We ran HSE06-D3(BJ)//r²SCAN+rVV10 with a ωB97M-V cluster correction on the reaction N-H* + SiMe2(OMe)2 → N-SiMe2(OMe)* + MeOH (first ligand exchange) on β-Si3N4(0001) with 6.0 NH2 and 6.0 NH per nm² (1.50 nm² cell) (remark: r2SCAN+rVV10 missed its lab check on barriers; a higher saddle may lie on the way) and found that its energy barrier relative to the adsorbed reactants is 1.27 eV, its energy of the activated complex with the isolated reactants taken as zero is 0.68 eV, its activation barrier for the reverse reaction, starting from the adsorbed products is 1.09 eV and its overall Ea (max. rise from any state to a later state, incl. desorption) is 1.27 eV.
We ran r²SCAN+rVV10 on the etch step (*Si)3SiBr + MeOH(g) → (*Si)3Si(OCH3) + HBr(g) (MeOH replacing Br) on Si(111) with a monolayer of Br (one on each outermost Si atom) (computational cell spanning 1.15 nm² in the surface plane) (remark: this method missed its lab check on barriers) and found that its activation barrier relative to the adsorbed reactants is 2.61 eV, its transition-state energy minus the sum of the isolated reactant energies is 2.36 eV, its Ea,rev (from adsorbed products) is 2.50 eV and its overall Ea (max. rise from any state to a later one, incl. desorption) is 2.61 eV.